Na$_2$S$_3$Zn$_2$(010) slab (P2$_1$/c, no. 14), film thickness 3.5 Å
functional: DFT-PBEsol
conduction band minimum below the vacuum level: 2.18 eV

Ag$_2$As$_2$Sr(100) slab (P4/nmm, no. 129), film thickness 4.4 Å
functional: revPBE+D3(BJ)
electron work function: 4.04 eV

ferroelectric LiTaO3 (R3c), (11-20) surface, 7.6 Å film
functional: DFT (LDA)
conduction band minimum below the vacuum level: 4.20 eV

Ag3Zn3CdSn (Pmm2)
functional: DFT (r2SCAN)
density of electronic states g(E) within roughly 0.4 eV on either side of the Fermi level: 0.283 states/eV per atom

In4GaP5 (R3m)
functional: r2SCAN+D3(BJ)-ATM
computed smallest direct gap: 0.917 eV
measured: Ga0.2In0.8P (alloy, F-43m): band gap 1.54 eV (single crystal, 300 K, direct, absorption)

GeSi4C4Sn (P3m1), neutral C vacancy (site 1 of 4), 30-atom cell
functional: DFT-PBEsol
density of electronic states g(E) within roughly 0.4 eV on either side of the Fermi level: 0.125 states/eV per atom

TaSiC2 (P3m1)
functional: DFT-PBEsol
density of electronic states g(E) within roughly 0.4 eV on either side of the Fermi level: 0.256 states/eV per atom

AlAs$_2$Ga$_2$P (P3m1, no. 156)
functional: PBE+D3(BJ)
harmonic mean of the directional hole effective masses: 0.155 m_0

ordered Ge$_{0.5}$Si$_{0.5}$O$_2$ (C222$_1$, no. 20)
functional: HSE06@PBE
computed largest gap near E$_F$: 6.316 eV
computed E$_{LUMO}$ − E$_{HOMO}$: 6.316 eV

ordered In$_{0.5}$Ga$_{0.5}$Sb (Cm, no. 8)
functional: DFT-PBEsol
heat of formation: 0.00 eV/atom

PdSn4 (Ccce), (001) surface, 9.6 Å film
functional: DFT (r2SCAN)
density of electronic states g(E) within roughly 0.2 eV on either side of the Fermi level: 0.448 states/eV per atom

ordered Al$_{0.25}$Ga$_{0.75}$As (Pm$\bar{3}$m, no. 221), neutral antisite Al on the Ga sublattice ($\mathrm{Al_{Ga}}$), simulation box of 32 atoms
functional: DFT-PBE
average outward displacement of the defect's nearest neighbors: -0.055 Å
maximum host-atom displacement: 0.058 Å

Ag$_2$Cl$_2$CsI (P2$_1$/m, no. 11)
functional: DFT-PBEsol
mean interatomic distance between iodine and its 4 nearest neighbouring atoms: 2.868 Å

AuIn$_4$ (Ccce, no. 68)
functional: DFT-PBEsol
V/N: 24.2 Å³/atom

HfO$_6$Sr$_2$Zr(100) slab (I4/m, no. 87), film thickness 11.5 Å
functional: DFT-PBEsol
computed smallest direct gap: 3.891 eV

S$_5$SeW$_3$, free-standing 2D crystal
functional: rev-vdW-DF2
heat of formation: -0.82 eV/atom

Ga2AlSb3 (P3m1), (11-20) surface, 8.8 Å film
functional: DFT (r2SCAN)
conduction band minimum below the vacuum level: 3.95 eV

alpha-tin monoxide, free-standing 2D crystal, number of layers: 4
functional: rev-vdW-DF2
cleaving energy: 0.42 J/m²

BrCoS (Pmmn, no. 59)
functional: rVV10
density of electronic states g(E) within roughly 0.2 eV on either side of the Fermi level: 0.274 states/eV per atom

CuAu-type In$_{0.5}$Ga$_{0.5}$As, neutral antisite In on the Ga sublattice ($\mathrm{In_{Ga}}$), 32-atom supercell, referenced to the pure elements
functional: DFT-PBE
remark: doubtful: it includes the strain energy of another functional's geometry
E$_f$: 0.50 eV

FeRu(110) slab (Pm$\bar{3}$m, no. 221), film thickness 8.4 Å
functional: CHGNet 0.3.0 (machine-learned potential)
surface formation energy: 1.08 J/m²

Mo$_2$Nb$_2$S$_3$Se$_3$ (Pm, no. 6)
functional: PET-OMat-S (machine-learned potential)
isotropic aggregate V$_S$: 2.633 km/s
Debye temperature derived from elastic moduli: 327.2 K

copper (Cu), (111) surface slab, about 8 Å thick, with aluminum in place of the outermost copper
functional: DFT-PBE
density of electronic states g(E) within roughly 0.2 eV on either side of the Fermi level: 0.310 states/eV per atom

In$_3$O$_6$Ti (R3, no. 146)
functional: DFT-PBE
net spin moment: 0.05 μ_B/atom